An ordered alloy with scandium at a site fraction x = 1/4 on the aluminum sublattice of AlN in No. 186 (wurtzite-type, uncharged Al3ScN4 cell in space group P3m1 with full (0001) monolayers of Sc, [0001] tensile loading with all other stresses relaxed to zero) was studied in r2SCAN meta-GGA, where its separation of the scandium–nitrogen neighbours most extended by the load at 12.5% applied tensile strain equals 2.417 angstrom, its separation of the scandium–nitrogen neighbours most extended by the load at 15% applied tensile strain equals 2.533 angstrom, its separation of the scandium–nitrogen neighbours most extended by the load at 16.5% applied tensile strain equals 2.625 angstrom, its separation of the scandium–nitrogen neighbours most extended by the load at 17.5% applied tensile strain equals 2.673 angstrom, its separation of the scandium–nitrogen neighbours most extended by the load at 18.8% applied tensile strain equals 2.778 angstrom and its separation of the scandium–nitrogen neighbours most extended by the load at 20% applied tensile strain equals 3.056 angstrom.